Simulation summary

Formula & System & Method & Remark & Shift of the centroid of the O K-edge absorption (relative to the same atom without the defect, mean over 33 sites) [eV] & Shift of the centroid of the O K-edge absorption (relative to the same atom without the defect, lowest of 33 sites) [eV] & Shift of the centroid of the O K-edge absorption (relative to the same atom without the defect, highest of 33 sites) [eV] & Scatter (1σ) of the shift of the centroid of the O K-edge absorption (over 33 sites) [eV] & Shift of the centroid of the O K-edge absorption (relative to the same atom without the defect, mean over the 3 sites where it's bonded to 2 Ga) [eV] \\
\hline
amorphous InGaZnO_x (In/Ga/Zn molar ratio 2/2/1) & hydroxyl's O at interstitial H (charge +1) & LAK with a full core hole on r²SCAN geometries & such values missed their lab check; a learned potential made the glass; some sites include a lasting rearrangement of the glass & 0.95 & 0.65 & 1.39 & 0.19 & 1.12 \\